DFT results

Fe2Al2Si3 in P-1; r²SCAN; calculated band gap 0.28 eV
tetragonal Ge1 Mn2 Rh1 in I-4m2, No. 119; r²SCAN; calculated band gap 0.00 eV
triclinic P4 Ru3 Y1 in P-1, No. 2; r²SCAN+rVV10; calculated band gap 0.00 eV
rhombohedral As2 Ge3 Te6 in R-3m, No. 166; vdW-DF3-opt2; calculated band gap 0.23 eV
tetragonal As1 Ca4 S4 Sc1 in P4/nmm, No. 129; HSE; calculated band gap 0.11 eV
tetragonal Ca1 N4 Ni5 in P-4m2, No. 115; r²SCAN; calculated band gap 0.00 eV
triclinic Sb2 Se5 Si1 in P-1, No. 2; HSE06+D3; calculated band gap 1.64 eV
NaFe3Zr2O9 in P-3c1; r²SCAN; calculated band gap 1.25 eV